{"compound": "CoC4N6", "space_group": "Pnnm", "system": "Fe substituting for Co, 1 in 4", "method": "mBEEF", "remark": "doubtful: it includes the strain energy of another functional's geometry", "substitution energy [eV]": -0.19}
{"compound": "NiGe2", "space_group": "Fm-3m", "method": "DFT (r2SCAN)", "energy of formation [eV per atom]": -0.13}
{"compound": "ordered Mg0.5Zn0.5CN2", "space_group": "I212121", "method": "DFT (r2SCAN)", "volume [Å³ per atom]": 13.4}
{"compound": "Rh3Cu4", "space_group": "I4/mmm", "system": "(110) surface, 3.8 Å film", "method": "DFT-LDA", "remark": "doubtful: it includes the strain energy of another functional's geometry", "surface energy [J/m²]": 2.74}
{"compound": "Ag2In2GaSn3", "space_group": "C222", "method": "WC", "calculated band gap [eV]": 0.00}
{"compound": "Fe2NbZrAsP", "space_group": "Pmn21", "method": "DFT-LDA", "remark": "doubtful: it includes the strain energy of another functional's geometry", "energy of mixing from ZrNbFe2P2 and ZrNbFe2As2 in the Pmn21 structure [meV/atom]": 7.070}
{"compound": "Zn6CaSr5", "space_group": "Cmmm", "system": "(010) facet, 8.0 Å thick film", "method": "hybrid DFT (HSE06)", "remark": "doubtful: it includes the strain energy of another functional's geometry", "surface energy [J/m²]": 0.57}
{"compound": "NiPdScMg", "space_group": "F-43m", "system": "neutral Pd antisite on the Sc site, 32-atom cell, chemical potentials of the pure elements", "method": "hybrid DFT (HSE06)", "remark": "doubtful: it includes the strain energy of another functional's geometry", "defect formation energy [eV]": 0.72}
{"compound": "ordered ZnP0.5Sb0.25As1.25", "space_group": "Cm", "method": "DFT (r2SCAN)", "volume [Å³ per atom]": 22.5}
{"compound": "L12 titanium trialuminide", "method": "vdW-DF2", "density of states within about 0.4 eV of the Fermi level [states/eV per atom]": 0.547}
{"compound": "ScFeIrRh", "space_group": "F-43m", "method": "DFT (PBEsol)", "net moment [μB per atom]": 1.11}
{"compound": "scheelite hafnium germanate", "system": "Ru-for-Hf substitution, 1/4 substitution", "method": "DFT (r2SCAN)", "remark": "doubtful: differences from other cells or methods may come from unequal k-meshes, smearings or other settings", "largest spin moment on one atom [μB]": 1.345}